Al2 Be1 Te4 (I-4) / r2SCAN+rVV10 (remark: doubtful) / electron effective mass m*: 1.67 mₑ
Ag3 Au1 Sn1 (Cm) / r2SCAN+rVV10 (remark: doubtful: it includes the strain energy of another functional's geometry) / energy of mixing ΔE<sub>mix</sub> (reference states: Ag<sub>4</sub>Sn and Au<sub>4</sub>Sn, both in space group I4/m): -35.54 meV atom⁻¹